DFT results

Crystal & Space group & Theory & Result \\
\hline
PuLaK2O4 & #10 & r2SCAN+U & electrons per atom (filled shells, Pu 6d) 1.2; band centre from the valence band top (filled shells, Pu 6d) -3.94 eV; electrons per atom (filled shells, Pu 5f) 5.2; band centre from the valence band top (filled shells, Pu 5f) -0.65 eV; electrons per atom (filled shells, O 2p) 4.9; band centre from the valence band top (filled shells, O 2p) -3.50 eV \\
LiNaSb2S4 & #5 & r²SCAN & electrons per atom (filled shells, Sb 5s) 1.8; band centre from the valence band top (filled shells, Sb 5s) -8.72 eV; electrons per atom (filled shells, Sb 5p) 2.4; electrons per atom (filled shells, S 3p) 4.8; band centre from the valence band top (filled shells, S 3p) -2.90 eV \\
AuNiSe4 & #10 & r²SCAN & electrons per atom (filled shells, Ni 3d) 8.6; band centre from the Fermi level (filled shells, Ni 3d) -2.74 eV; electrons per atom (filled shells, Au 5d) 9.3; band centre from the Fermi level (filled shells, Au 5d) -4.96 eV; electrons per atom (filled shells, Se 4p) 4.3; band centre from the Fermi level (filled shells, Se 4p) -3.60 eV \\
nickel gallium sulfide (NiGa2S4) & #5 & r²SCAN & electrons per atom (filled shells, Ni 3d) 8.4; band centre from the valence band top (filled shells, Ni 3d) -2.66 eV; electrons per atom (filled shells, Ga 4s) 1.0; band centre from the valence band top (filled shells, Ga 4s) -8.02 eV; electrons per atom (filled shells, Ga 4p) 1.7; electrons per atom (filled shells, S 3p) 4.6 \\
Mg4In2Bi & Cmcm & r²SCAN & electrons per atom (filled shells, Bi 6p) 4.2; band centre from the Fermi level (filled shells, Bi 6p) -2.70 eV \\
SnGeF6 & C2/m & r²SCAN & electrons per atom (filled shells, Sn 5s) 1.9; band centre from the valence band top (filled shells, Sn 5s) -2.63 eV; electrons per atom (filled shells, Sn 5p) 0.6; band centre from the valence band top (filled shells, Sn 5p) -4.23 eV; electrons per atom (filled shells, Ge 4s) 0.5; band centre from the valence band top (filled shells, Ge 4s) -8.24 eV \\
GaLu2SbO7 & #74 & r²SCAN & electrons per atom (filled shells, Lu 5d) 1.1; band centre from the valence band top (filled shells, Lu 5d) -3.22 eV; electrons per atom (filled shells, Lu 4f) 14; band centre from the valence band top (filled shells, Lu 4f) -2.52 eV; electrons per atom (filled shells, Ga 4s) 0.5; band centre from the valence band top (filled shells, Ga 4s) -5.49 eV \\
WBiO4F & #12 & r²SCAN & electrons per atom (filled shells, O 2p) 4.8; band centre from the valence band top (filled shells, O 2p) -2.20 eV; electrons per atom (filled shells, F 2p) 5.6; band centre from the valence band top (filled shells, F 2p) -2.52 eV \\
indium tantalate (InTaO4) & #30 & r²SCAN & electrons per atom (filled shells, In 5s) 0.5; band centre from the valence band top (filled shells, In 5s) -4.85 eV; electrons per atom (filled shells, In 5p) 0.7; band centre from the valence band top (filled shells, In 5p) -3.27 eV; electrons per atom (filled shells, Ta 5d) 2.3; band centre from the valence band top (filled shells, Ta 5d) -3.54 eV \\
Hg5O4Br2 & #72 & r²SCAN & electrons per atom (filled shells, Hg 5d) 9.8; band centre from the valence band top (filled shells, Hg 5d) -5.55 eV; electrons per atom (filled shells, O 2p) 5.1; band centre from the valence band top (filled shells, O 2p) -2.82 eV; electrons per atom (filled shells, Br 4p) 5.7; band centre from the valence band top (filled shells, Br 4p) -1.79 eV \\
Ga4Ir2RuCa & #166 & r²SCAN & electrons per atom (filled shells, Ru 4d) 7.6; band centre from the Fermi level (filled shells, Ru 4d) -2.24 eV; electrons per atom (filled shells, Ir 5d) 8.1; band centre from the Fermi level (filled shells, Ir 5d) -2.64 eV; electrons per atom (filled shells, Ga 4s) 1.1; band centre from the Fermi level (filled shells, Ga 4s) -6.97 eV \\
Ga3Ag4Sr2Ge & #115 & r²SCAN & electrons per atom (filled shells, Ge 4s) 1.6; band centre from the Fermi level (filled shells, Ge 4s) -8.27 eV; electrons per atom (filled shells, Ge 4p) 3.2; band centre from the Fermi level (filled shells, Ge 4p) -2.63 eV \\
Ga3AuLa & #107 & r²SCAN & electrons per atom (filled shells, La 5d) 2.1; band centre from the Fermi level (filled shells, La 5d) -2.49 eV; electrons per atom (filled shells, La 4f) 0.2; band centre from the Fermi level (filled shells, La 4f) -1.65 eV; electrons per atom (filled shells, Au 5d) 9.5; band centre from the Fermi level (filled shells, Au 5d) -5.48 eV \\
YLa2Sb3 & #71 & r2SCAN+rVV10 & electrons per atom (filled shells, Sb 5p) 3.8; band centre from the Fermi level (filled shells, Sb 5p) -1.82 eV \\
Y2Zn3Si & Pmm2 & r²SCAN & electrons per atom (filled shells, Y 4d) 2.4; band centre from the Fermi level (filled shells, Y 4d) -2.03 eV; electrons per atom (filled shells, Zn 3d) 9.9; band centre from the Fermi level (filled shells, Zn 3d) -7.44 eV; electrons per atom (filled shells, Si 3p) 3.6; band centre from the Fermi level (filled shells, Si 3p) -2.68 eV \\
IrLuGe & #62 & r²SCAN & electrons per atom (filled shells, Ge 4s) 1.3; band centre from the Fermi level (filled shells, Ge 4s) -9.67 eV; electrons per atom (filled shells, Ge 4p) 2.9; band centre from the Fermi level (filled shells, Ge 4p) -3.87 eV \\
In5V2Hf4 & #10 & r²SCAN & electrons per atom (filled shells, In 5p) 2.2; band centre from the Fermi level (filled shells, In 5p) -2.97 eV \\
NdB3O6 & C2/c & r²SCAN & electrons per atom (filled shells, Nd 5d) 1.1; band centre from the valence band top (filled shells, Nd 5d) -3.08 eV; electrons per atom (filled shells, B 2p) 1.1; band centre from the valence band top (filled shells, B 2p) -5.39 eV; electrons per atom (filled shells, O 2p) 4.9; band centre from the valence band top (filled shells, O 2p) -3.14 eV \\
Al6Pd5La3 & #59 & r²SCAN & electrons per atom (filled shells, La 5d) 2.2; band centre from the Fermi level (filled shells, La 5d) -2.56 eV; electrons per atom (filled shells, La 4f) 0.2; band centre from the Fermi level (filled shells, La 4f) -1.96 eV; electrons per atom (filled shells, Pd 4d) 9.3; band centre from the Fermi level (filled shells, Pd 4d) -3.59 eV \\
NaP & P212121 & r²SCAN & electrons per atom (filled shells, P 3p) 3.9; band centre from the valence band top (filled shells, P 3p) -3.00 eV \\
Np3NaCs4O12 & #139 & r2SCAN+U & electrons per atom (filled shells, Cs 5p) 5.9; band centre from the valence band top (filled shells, Cs 5p) -6.18 eV; electrons per atom (filled shells, Np 6d) 1.7; band centre from the valence band top (filled shells, Np 6d) -3.20 eV; electrons per atom (filled shells, Np 5f) 3.6; band centre from the valence band top (filled shells, Np 5f) -1.63 eV \\
UPtRbTe3 & #63 & r2SCAN+rVV10 & electrons per atom (filled shells, Rb 4p) 6.0; band centre from the Fermi level (filled shells, Rb 4p) -11.73 eV; electrons per atom (filled shells, Pt 5d) 9.0; band centre from the Fermi level (filled shells, Pt 5d) -3.03 eV; electrons per atom (filled shells, U 6d) 2.7; electrons per atom (filled shells, U 5f) 3.0 \\
PuAu2Zn3 & P6/mmm & r²SCAN & electrons per atom (filled shells, Pu 6d) 2.9; band centre from the Fermi level (filled shells, Pu 6d) -3.08 eV; electrons per atom (filled shells, Pu 5f) 5.5; band centre from the Fermi level (filled shells, Pu 5f) -0.89 eV; electrons per atom (filled shells, Au 5d) 9.7; band centre from the Fermi level (filled shells, Au 5d) -5.24 eV \\
In2ZnIr2 & #15 & r²SCAN & electrons per atom (filled shells, Ir 5d) 8.2; band centre from the Fermi level (filled shells, Ir 5d) -2.47 eV; electrons per atom (filled shells, Zn 3d) 9.9; band centre from the Fermi level (filled shells, Zn 3d) -7.23 eV; electrons per atom (filled shells, In 5s) 1.2; band centre from the Fermi level (filled shells, In 5s) -5.99 eV \\
ordered PtSn0.5Si0.5 & #59 & r²SCAN & electrons per atom (filled shells, Pt 5d) 9.0; band centre from the Fermi level (filled shells, Pt 5d) -4.36 eV; electrons per atom (filled shells, Sn 5s) 1.5; band centre from the Fermi level (filled shells, Sn 5s) -7.73 eV; electrons per atom (filled shells, Sn 5p) 2.5; band centre from the Fermi level (filled shells, Sn 5p) -4.06 eV \\
Ta2VC2 & R-3m & r²SCAN & electrons per atom (filled shells, Ta 5d) 3.8; band centre from the Fermi level (filled shells, Ta 5d) -3.56 eV; electrons per atom (filled shells, V 3d) 3.8; band centre from the Fermi level (filled shells, V 3d) -3.60 eV; electrons per atom (filled shells, C 2p) 3.3; band centre from the Fermi level (filled shells, C 2p) -4.99 eV \\
Sc3AgGa2 & P-3m1 & r²SCAN & electrons per atom (filled shells, Ga 4p) 2.7; band centre from the Fermi level (filled shells, Ga 4p) -2.35 eV \\
ZnTeO4 & #15 & r²SCAN & electrons per atom (filled shells, Zn 3d) 9.9; band centre from the valence band top (filled shells, Zn 3d) -4.02 eV; electrons per atom (filled shells, Te 5s) 0.7; band centre from the valence band top (filled shells, Te 5s) -9.81 eV; electrons per atom (filled shells, Te 5p) 1.3; band centre from the valence band top (filled shells, Te 5p) -5.52 eV \\
UMn2K2S6 & #12 & r²SCAN & electrons per atom (filled shells, K 3p) 6.0; band centre from the Fermi level (filled shells, K 3p) -14.22 eV; electrons per atom (filled shells, Mn 3d) 5.2; band centre from the Fermi level (filled shells, Mn 3d) -3.35 eV; electrons per atom (filled shells, U 6d) 2.6; electrons per atom (filled shells, U 5f) 2.8 \\
AgNi3Ca2Sb4 & #115 & r²SCAN & electrons per atom (filled shells, Ni 3d) 9.0; band centre from the Fermi level (filled shells, Ni 3d) -1.82 eV; electrons per atom (filled shells, Ag 4d) 9.8; band centre from the Fermi level (filled shells, Ag 4d) -5.50 eV; electrons per atom (filled shells, Sb 5s) 1.7; band centre from the Fermi level (filled shells, Sb 5s) -9.85 eV \\
Ni4CoNb & #216 & r²SCAN & electrons per atom (filled shells, Nb 4d) 4.4; band centre from the Fermi level (filled shells, Nb 4d) -3.05 eV; electrons per atom (filled shells, Co 3d) 7.7; band centre from the Fermi level (filled shells, Co 3d) -2.38 eV; electrons per atom (filled shells, Ni 3d) 8.8; band centre from the Fermi level (filled shells, Ni 3d) -2.35 eV \\
Hf2GeAs & #123 & r²SCAN & electrons per atom (filled shells, As 4s) 1.5; band centre from the Fermi level (filled shells, As 4s) -12.31 eV; electrons per atom (filled shells, As 4p) 3.8; band centre from the Fermi level (filled shells, As 4p) -4.29 eV \\